8H-ZnS (P63mc) was studied in r2SCAN shifted to the HSE06 gap, where its photon energy hν at the 1 per micron onset of direct absorption equals 3.42 eV, its theoretical optical absorption onset relative to E$_g$ equals 0.03 eV, its photon energy hν at the 10 per micron onset of direct absorption equals 4.61 eV, its α$_{dir}$(589 nm) equals 0.00 per μm and its limiting efficiency of a 0.5-micrometre-thick solar cell based on the direct absorption spectrum equals 1.6 %.